First-principles data

* gaseous GaF(OH)2⁺, doublet, cation of: fluorodihydroxogallium: ωB97X-D3(BJ) Hirshfeld charge on the Ga atom 0.94 e, Hirshfeld charge on the F atom -0.21 e, least positive Hirshfeld charge on one hydroxo ligand -0.08 e, most positive Hirshfeld charge on one hydroxo ligand 0.35 e, Hirshfeld spin population on the Ga atom 0.02, Hirshfeld spin population on the F atom 0.01
* amorphous ternary oxide containing gallium and zinc in a mole ratio of 1 to 2, O atom (bonded to 1 Ga and 3 Zn; 3.96 Å from the defect) at interstitial H (charge -1; as a hydroxyl; nearest metals Zn at 2.4 Å, Ga at 2.4 Å, Zn at 2.4 Å, Zn at 2.7 Å and Zn at 2.7 Å): r2SCAN (remark: such values missed their lab check; a learned potential made the glass; metals trap two of the electrons, and in HSE06 such forms are almost never as stable as charge +1) quadrupole coupling C_Q of ¹⁷O 2.34 MHz, field-gradient asymmetry η 0.35
* amorphous InGaZnO4 (cooled at 3 K/ps), O atom (neighbours Ga at 1.96 Å (which has 5 O), Zn at 2.04 Å (4 O), Zn at 2.10 Å (5 O), In at 2.17 Å (6 O); 2.57 Å from the defect) at interstitial H (charge 0; as H on metal; nearest metals Zn at 1.7 Å, Zn at 1.8 Å, Ga at 2.9 Å, Zn at 3.4 Å and Zn at 3.5 Å): HSE06 on r²SCAN geometries (remark: a learned potential made the glass; this form is never the stable one in HSE06) net s spin on the atom (in its PAW sphere) 0.002 electrons, net p spin on the atom (in its PAW sphere) 0.049 electrons
* bare Mo(110) slab, reaction [C4H10O3P]* + Mo(PhEt)2 → [C4H10O3P]Mo(PhEt)* + PhEt (Mo(PhEt)2 = bis(ethylbenzene)molybdenum) at a full inhibitor layer of butylphosphonic acid (bound by BuPO3H2 → PC4H10O3* + ½ H2; 5.9 per nm²), A = 1.54 nm² per cell: optB88-vdW//r²SCAN+rVV10 (remark: not checked against measurements; a structure isn't fully relaxed; from a constrained structure, not a true saddle) transition-state energy (relative to the separated reactants) 6.68 eV, activation barrier (from the adsorbed state) 7.38 eV
* thermal RuSi ALD with RuH₂(PF₃)₄ in the first half-cycle and SiH₂Cl₂ in the second on the Ru/Si-terminated RuSi(110) substrate (CsCl structure type), doses: 10 Pa for 2 s then 100 Pa for 10 s, with 5 s purges: a mean-field microkinetic model on optB88-vdW//rev-vdW-DF2 (worse than guessing on published processes) (remark: this model missed its lab check; growth from the precursor alone may be false; some by-products' volatility is assumed; unlimited, CVD-like growth from an endless supply of gas, off the film's composition) net Ru growth per cycle (200 °C) 1.4 atoms/nm², net Si growth per cycle (200 °C) 2.2 atoms/nm²
* aqueous etch step in which HF and H₃O⁺ together break the Si-O bond of the Al-silicate cluster Si(OH)₃-OAl(OH)₂(H₂O), reactants plus 3 explicit H2O, preformed etchant complex conc. 1 M, associative mechanism: r²SCAN-D4/SMD//B3LYP-D4 (remark: this method missed its lab check; the change with temperature is unreliable; the metal has fewer neighbors than in many solids, so may react far more easily than its film; the metal may hold too few waters; forms with a further bridge, which can be much lower, were left out) log10 of the Eyring rate per bond in s⁻¹ (80 °C, 1 mol/L of preassociated etchant) 4.8
* the gas-phase dissociative ionization e⁻ + TaCl2(OH) → TaCl2 + OH⁺ + 2 e⁻: ωB97M-V//ωB97X-D3(BJ) (remark: not checked against measurements; a ground state's spin is unsure; spin-contaminated) thermochemical threshold energy at 0 K 18.54 eV
* gaseous MoOClBr⁺, cation of: bromochlorooxomolybdenum: ωB97M-V//ωB97X-D3(BJ) ground-state spin multiplicity 2
* gas-phase dissociative electron attachment e⁻ + TeMe(NHMe) → Te(NHMe)⁻ + CH3: r²SCAN-D4//ωB97X-D3(BJ) (remark: not checked against measurements) thermochemical threshold energy at 0 K 0.41 eV
* (2×1) Si(100) with one fluorine atom chemisorbed on each atom of the surface dimers, etch step (*Ge)(*Si)(*SiF)SiF + HF(g) → (*Ge)(*SiF)SiF2 + *SiH (HF breaking the Si-Si back bond; Ge in place of one of the site's Si neighbours), simulation cell of 1.18 nm²: transition-state theory on HSE06-D3(BJ)//r²SCAN+rVV10 with a ωB97M-V cluster correction (remark: r2SCAN+rVV10 missed its lab check on barriers) log10 of the rate of crossing the barrier in s⁻¹ (from the gas at 1 Torr, per free site, 25 °C) -19.0, log10 of the rate of crossing the barrier in s⁻¹ (from the gas at 1 Torr, per free site, 250 °C) -9.6, log10 of the rate of crossing the barrier in s⁻¹ (from the gas at 1 Torr, per free site, 600 °C) -4.4, log10 of the rate constant of crossing the barrier in s⁻¹ (from the adsorbed state, 25 °C) -15.1, log10 of the rate constant of crossing the barrier in s⁻¹ (from the adsorbed state, 250 °C) -3.4, log10 of the rate constant of crossing the barrier in s⁻¹ (from the adsorbed state, 600 °C) 2.8
* Cu atom dissolved interstitially in amorphous GeS₂, E_F at midgap: PBEsol on r²SCAN geometries (remark: not checked against measurements; a learned potential made the glass; no lower charge was tried; the guest binds to a flaw of the glass in some cells) most stable charge state -1 e
* Au (space group Fm-3m), unsupported 3.06-nm-thick nanosheet with (110) faces, made, 21 ML thick: RPBE on rescaled r²SCAN geometries density of states at the Fermi level 0.315 states/(eV atom)
* Al₂O₃ in the amorphous state, reaction Al-O + CH3OH → Al-OCH3 + H-O of one molecule with one Al-O bond, at one 1.81 Å bond picked as typical, with the attacked Al bonded to 4 O, and the leaving O to 4 Al at angles of 105°, 106° and 109° to the bond, in the product: r²SCAN+rVV10 (remark: a learned potential made the glass; other bonds change too) Bader charge of the attacked Al 2.49 e, Bader charge of the leaving O -1.54 e, Bader charge of the molecule's O -1.42 e, Bader charge of the transferred H 0.66 e
* B1 MgO, Sn_{Mg} center, defect charge +2, concentration 1e20 cm⁻³, carrier-phonon scattering not included: r²SCAN + T-matrix and Boltzmann transport (remark: this method missed its lab check on dopants that give free carriers; the defect's scattering is probably a little low) lattice thermal conductivity at 200 K 54.6 W/(m K), lattice thermal conductivity at 400 K 29.9 W/(m K), lattice thermal conductivity at 600 K 20.1 W/(m K)
* gaseous Mo(OH)4, name: tetrahydroxomolybdenum: ωB97X-D3(BJ) shortest Mo-O distance (center to ligand) 1.885 Å, longest Mo-O distance (center to ligand) 1.936 Å, smallest O-Mo-O angle 93 degrees, largest O-Mo-O angle 119 degrees
* unmodified ruthenium (0001), ordered monolayer of the carboxylic acid C5H10O2 (R-COOH → RCOO* + ½ H2, R = butyl), 5.29 × 10¹⁴ molecules/cm², 1 per cell: r²SCAN+rVV10 on rev-vdW-DF2 geometries (remark: this kind of calculation missed its lab check; such changes were mostly too negative) change in work function on coating -1.86 eV